At the GGA-PBEsol level, ordered InP₀.₅Sb₀.₅ (11-20) (#160) (6.6 Å slab) shows an electron affinity (EA) of 4.62 eV.

According to PET-OMat-S (machine-learned potential), Hf₃SnC₄ (#215) has a modulus of rigidity (Hill average) of 39.54 GPa, a VRH Young's modulus of 108.2 GPa, a largest normal-mode wavenumber at the simulation cell's Brillouin-zone center of 667.5 cm⁻¹ and an energy relative to the composition-weighted average of HfC and SnC in their F-43m forms of 69.12 meV per atom.

According to rVV10, a two-dimensional crystal of ordered Bi₂S₁.₅Se₁.₅ has a valence band maximum below the vacuum level of 5.50 eV.

According to vdW-DF-C09, HfN (#194) (remark: doubtful: it includes the strain energy of another functional's geometry) has an E_form of -2.17 eV per atom. In the lab, HfN (B1, Fm-3m) shows a formation enthalpy of -1.91 eV/atom (298 K).

At the PBE+D3(BJ) level, the (11-20) surface of Hg2SSe (P3m1) (8.5 Å film) (remark: doubtful: it includes the strain energy of another functional's geometry) shows a surface energy σ of 0.29 J/m².

At the r2SCAN+rVV10 level, WReS₄ (#8) shows a D(E) averaged from about 0.2 eV below to about 0.2 eV above EF of 0.409 states/eV per atom.

At the GGA-PBE level, the (010) surface of WMo (Cmmm) (6.7 Å film) shows an avg. NN distance rNN of 2.685 Å, a slab thickness between the outermost nuclei of 4.357 Å and a minimum distance between any two atoms of 2.662 Å.

At the PET-OMat-S (machine-learned potential) level, MnCo₂Pd (#99) shows an E_form of 0.00 eV per atom.

According to PBE+D3(BJ), neutral interstitial sulfur in BiSb₃S₃Te₃ (#8) (pure-element reservoirs, 30-atom supercell) has a formation energy E_f of 0.79 eV.

At the GGA-PBE level, SnO₂ (100) (#87) (16.2 Å slab) shows an avg. NN distance rNN of 2.069 Å, a slab thickness between the outermost nuclei of 15.78 Å and a minimum distance between any two atoms of 2.018 Å.

According to GGA-PBE, Al₃B₄N₆P (#44) has a unit-cell edge length a of 2.764 Å, a lattice constant b of 2.872 Å and a c-axis lattice parameter of 30.33 Å.

According to PBE+D3(BJ), a sheet of Cd2AsI (P3m1) (3 layers) (remark: doubtful) has a WF of 4.00 eV.

According to GGA-PBE, a neutral indium vacancy defect in Li₂IrIn (#216) (pure-element reservoirs, 32-atom supercell) (remark: doubtful: it includes the strain energy of another functional's geometry) has a formation energy E_f of 2.36 eV.

At the CHGNet 0.3.0 (machine-learned potential) level, the (100) surface of Mn2AlAs (P21) (9.4 Å film) shows a surface energy σ of 0.83 J/m².

According to GGA-PBEsol, the (010) surface of Ta2O5 (Pmmn) (13.1 Å film) has a valence band maximum below the vacuum level of 5.51 eV.

At the PET-OMat-S+D3(BJ) (machine-learned potential) level, Sb₂Y₃Al₃N₈ (#6) shows a Debye temperature (elastic) of 393.1 K.